{"compound": "hexagonal RuNbC2", "space_group": "P-6m2, no. 187", "system": "at a pressure of 6 GPa", "method": "DFT (PBE)", "mean density of states in a window of roughly ±0.2 eV centred on EF [states/eV per atom]": 0.819, "average Fermi velocity [10⁵ m/s]": 2.663}
{"compound": "tetragonal Th2BiN2", "space_group": "I4/mmm, no. 139", "system": "at a pressure of 4 GPa", "method": "DFT-LDA", "mean density of states in a window of roughly ±0.2 eV centred on EF [states/eV per atom]": 0.179}
{"compound": "monoclinic MnMoGe2", "space_group": "P2_1, no. 4", "system": "under biaxial strain of +1% in the (001) plane", "method": "DFT-LDA", "mean density of states in a window of roughly ±0.2 eV centred on EF [states/eV per atom]": 0.696, "spin polarization near EF [%]": 2.26, "maximum atom-resolved spin moment [μB]": 2.311}
{"compound": "tetragonal Sn3CdO4", "space_group": "P4mm, no. 99", "system": "keeping the Sn3ZnO4 lattice", "method": "PBE+D3(BJ)", "mean density of states in a window of roughly ±0.2 eV centred on EF [states/eV per atom]": 0.071}
{"compound": "hexagonal Mo2VN3", "space_group": "P-6, no. 174", "method": "optB88-vdW", "mean density of states in a window of roughly ±0.2 eV centred on EF [states/eV per atom]": 0.830}
{"compound": "AuBiTeSe", "space_group": "R3m", "method": "DFT (PBEsol)", "mean density of states in a window of roughly ±0.2 eV centred on EF [states/eV per atom]": 0.316, "average Fermi velocity [10⁵ m/s]": 7.741}
{"compound": "tetragonal SrNiSnH", "space_group": "P4/nmm, no. 129", "method": "vdW-DF2", "mean density of states in a window of roughly ±0.2 eV centred on EF [states/eV per atom]": 0.343}
{"compound": "hcp Mg", "system": "under biaxial strain of +1.5% in the (10-10) plane", "method": "PBE+D3(BJ)", "mean density of states in a window of roughly ±0.2 eV centred on EF [states/eV per atom]": 0.402, "strain energy [meV per atom]": 2.157, "average in-plane stress (tensile positive) [GPa]": 0.951}
{"compound": "TiTaCo6", "space_group": "P4/mmm", "system": "+3.6% uniaxial strain along [100], other dimensions held", "method": "RPBE", "mean density of states in a window of roughly ±0.2 eV centred on EF [states/eV per atom]": 1.261, "strain energy [meV per atom]": 14.04, "stress along the uniaxial loading direction (positive for tension) [GPa]": 10.55}
{"compound": "hexagonal WHfSe2Te2", "space_group": "P-6m2, no. 187", "method": "DFT (PBEsol)", "mean density of states in a window of roughly ±0.2 eV centred on EF [states/eV per atom]": 0.355}
{"compound": "orthorhombic Fe2PtNi", "space_group": "Pmmm, no. 47", "method": "PW91", "mean density of states in a window of roughly ±0.2 eV centred on EF [states/eV per atom]": 0.607, "average Fermi velocity [10⁵ m/s]": 4.217, "spin polarization near EF [%]": -40.24, "maximum atom-resolved spin moment [μB]": 2.712}
{"compound": "B1 ZnS", "method": "optB88-vdW", "mean density of states in a window of roughly ±0.2 eV centred on EF [states/eV per atom]": 0.103}
{"compound": "trigonal Mo2Ir2NiSi4", "space_group": "P3m1, no. 156", "system": "keeping the Mo2Co2NiSi4 lattice", "method": "DFT (PBE)", "mean density of states in a window of roughly ±0.2 eV centred on EF [states/eV per atom]": 0.450}
{"compound": "trigonal Ga2NAs", "space_group": "P3m1, no. 156", "method": "PBE+D3(BJ)", "mean density of states in a window of roughly ±0.2 eV centred on EF [states/eV per atom]": 0.131}
{"compound": "WTiSi2", "space_group": "Pmc21", "system": "-1.5% uniaxial strain along [010]", "method": "DFT (PBEsol)", "mean density of states in a window of roughly ±0.2 eV centred on EF [states/eV per atom]": 0.701, "strain energy [meV per atom]": 3.905, "stress along the uniaxial loading direction (positive for tension) [GPa]": -5.848}
{"compound": "PtNi2", "space_group": "Immm", "system": "-2% uniaxial strain along [100]", "method": "DFT (PBEsol)", "mean density of states in a window of roughly ±0.2 eV centred on EF [states/eV per atom]": 1.502, "average Fermi velocity [10⁵ m/s]": 2.732, "spin polarization near EF [%]": -68.15, "maximum atom-resolved spin moment [μB]": 0.707, "strain energy [meV per atom]": 5.092, "stress along the uniaxial loading direction (positive for tension) [GPa]": -6.867}
{"compound": "delta-WN", "space_group": "P-6m2, no. 187", "method": "DFT (PBEsol)", "mean density of states in a window of roughly ±0.2 eV centred on EF [states/eV per atom]": 0.492, "average Fermi velocity [10⁵ m/s]": 7.331}
{"compound": "hexagonal LaNiSnH2", "space_group": "P6_3/mmc, no. 194", "method": "DFT (PBE)", "mean density of states in a window of roughly ±0.2 eV centred on EF [states/eV per atom]": 0.380}
{"compound": "monoclinic Nb4AsP3", "space_group": "C2, no. 5", "system": "+1.5% shear, axes [001] and [010]", "method": "DFT (PBE)", "remark": "doubtful", "mean density of states in a window of roughly ±0.2 eV centred on EF [states/eV per atom]": 0.128}
{"compound": "NbW2Mo", "space_group": "Pmmm", "system": "+2.25% shear strain between [100] and [001]", "method": "DFT (PBE)", "mean density of states in a window of roughly ±0.2 eV centred on EF [states/eV per atom]": 0.416, "average Fermi velocity [10⁵ m/s]": 7.707}
{"compound": "tetragonal Ta2WMo2", "space_group": "I4mm, no. 107", "system": "under biaxial strain of -0.75% in the (001) plane", "method": "DFT (r2SCAN)", "mean density of states in a window of roughly ±0.2 eV centred on EF [states/eV per atom]": 0.480}
{"compound": "rhombohedral MnHgTe2", "space_group": "R3m, no. 160", "method": "DFT (PBEsol)", "remark": "not the ground state; doubtful", "mean density of states in a window of roughly ±0.2 eV centred on EF [states/eV per atom]": 0.171, "spin polarization near EF [%]": -19.75}
{"compound": "hexagonal CoSe", "space_group": "P6_3mc, no. 186", "system": "at a pressure of 3 GPa", "method": "DFT (PBEsol)", "mean density of states in a window of roughly ±0.2 eV centred on EF [states/eV per atom]": 0.806, "average Fermi velocity [10⁵ m/s]": 3.526, "enthalpy difference with respect to the P63/mmc structure [meV per atom]": 201.8}
{"compound": "Li2AuSb", "space_group": "F-43m", "system": "+1.6% uniaxial strain along [111]", "method": "DFT (PBEsol)", "mean density of states in a window of roughly ±0.2 eV centred on EF [states/eV per atom]": 0.083, "strain energy [meV per atom]": 1.451, "stress along the uniaxial loading direction (positive for tension) [GPa]": 1.790}